First-principles data

SmSbTe(100) slab (No. 129), outermost layer a half layer of SmSbTe, subsurface SmSbTe / r2SCAN+rVV10 / E$_{surf}$: 1.01 J m-2
ScSr$_2$O$_3$F(100) slab (No. 129), outermost layer ScSr2O3F, subsurface ScSr2O3F / DFT-r2SCAN / E$_{surf}$: 0.86 J m-2
MoSi(100) slab (No. 129), outermost layer MoSi, subsurface MoSi / DFT-r2SCAN / E$_{surf}$: 2.90 J m-2
SnTiS$_3$(100) slab (No. 62), outermost layer Sn, subsurface S, S, Ti and S / r2SCAN+rVV10 / E$_{surf}$: 0.38 J m-2